DFT results

* Al2Pt7Sr3 in R-3m: r2SCAN ρ × λ (worst axis) 26.8 ×10⁻¹⁶ Ω m²
* B2Co3Dy in P6/mmm: r2SCAN ρ × λ (worst axis) 41.7 ×10⁻¹⁶ Ω m²
* Pt3Zr in P6_3/mmc: r2SCAN ρ × λ (worst axis) 64.2 ×10⁻¹⁶ Ω m²
* Ca3ZnGa2 in P4/mmm: r2SCAN ρ × λ (worst axis) 11.9 ×10⁻¹⁶ Ω m²
* CLa2NiPt in P4/mmm: r2SCAN ρ × λ (worst axis) 22.5 ×10⁻¹⁶ Ω m²
* AuPd9Sc2 in P4/mmm: r2SCAN ρ × λ (worst axis) 18.2 ×10⁻¹⁶ Ω m²
* La2NiRh4P3 in P-4m2: r2SCAN ρ × λ (worst axis) 37.3 ×10⁻¹⁶ Ω m², transport spin polarisation 26 %
* NSnY3 in Cmcm: r2SCAN ρ × λ (worst axis) 67.3 ×10⁻¹⁶ Ω m²
* Zr2NiIr in Pmn21: r2SCAN ρ × λ (worst axis) 16.1 ×10⁻¹⁶ Ω m²
* Pt3TaZn2 in P4/mmm: r2SCAN ρ × λ (worst axis) 12.1 ×10⁻¹⁶ Ω m²
* BCoPt in Fdd2: r2SCAN ρ × λ (worst axis) 22.5 ×10⁻¹⁶ Ω m², transport spin polarisation 50 %
* Au5In2Sb2 in P-1: r2SCAN ρ × λ (worst axis) 14.6 ×10⁻¹⁶ Ω m²